Computed values

At the r2SCAN-D4//ωB97X-D3(BJ) level, the gas-phase dissociative ionization e⁻ + HfF2(NMe2)2 → HfF2(NMe2) + NMe2⁺ (rearranged) + 2 e⁻ (remark: not checked against measurements) shows a thermochemical threshold energy at 0 K of 9.77 eV.
At the r2SCAN-D4//ωB97X-D3(BJ) level, the gas-phase dissociative electron attachment e⁻ + Mn(iPr-amd)2 → Mn(iPr-amd) + iPr-amd⁻ (iPr-amd: N,N'-diisopropylacetamidinato) (remark: not checked against measurements) shows a thermochemical threshold energy at 0 K of 2.08 eV.